We ran vdW-DF2 on delafossite palladium cobaltate [R-3m] and found that its lattice constant a is 2.940 Å and its lattice constant c is 18.251 Å. In the lab, CoPdO2 (R-3m) shows a = 2.83, c = 17.743 Å (delafossite).